Calculated properties

crystal	symmetry	system	theory	remark	result
Mn2C	Pnnm	uudd state	OFR2	doubtful: it includes the strain energy of another functional's geometry	energy difference ΔE with respect to the FM-initialised solution 98.33 meV per Mn atom
ε-tellurium(IV) iodide	-	under biaxial strain of +1.2% in the (001) plane	r2SCAN+D3(BJ)	-	harmonic mean of the directional hole effective masses 1.283 mₑ; strain energy per atom 0.656 meV/atom; average in-plane stress (σxx + σyy)/2 (tensile > 0) 0.213 GPa